When SnGeSi [C2/m, No. 12] ((001) biaxial strain, ε = -0.5%) is calculated with PBEsol, the unit-cell edge length a is 13.72 angstrom, the lattice parameter b is 4.097 angstrom, the c-axis lattice parameter is 5.909 angstrom, the D_calc is 4.839 g/cm^3, the average distance from each atom to its closest neighbor is 2.458 angstrom and the smallest first-neighbour distance of silicon is 2.342 angstrom.